Calculated properties

[r²SCAN molecular dynamics] monoclinic HfO2(-111), bare before 6.9 nm⁻² of HBr was added, recoil ejection of HBr from the surface, kick along the outward normal to the group HBr as a whole, which has no covalent bonds to the surface and whose Br is outermost, 1.31 nm² cell at 0 K, one trajectory after a recoil of 0.3131 eV: magnetic moment within the HBr's atomic spheres (at 61.3 fs) = 0.00 μB, magnetic moment within the HBr's atomic spheres (at 131.8 fs) = 0.00 μB, magnetic moment within the HBr's atomic spheres (at 220.3 fs) = 0.00 μB